HSE06 run on interstitial C close to the interfaces between SiO2 and both polar basal faces of 4H-SiC (model 3), interface 1 of SiO2 on Si-face 4H-SiC (0001), 1.9 Å into the 4H-SiC, coordinated by 1 C and 2 Si in charge state +2 and by 4 Si in charge state -2 (remark: one site in one model; its depth differs with its charge; this method missed its lab check) finished: thermodynamic charge-state transition energy (+2/+1) measured from the valence band top of 4H-SiC = 0.62 eV, +2/+1 transition level below the CBM of 4H-SiC = 2.51 eV, (+2/+1) charge transition level above the VBM of amorphous SiO2 = 3.09 eV, separation between the amorphous SiO2 conduction-band edge and the +2/+1 trap level, EC − Et = 4.38 eV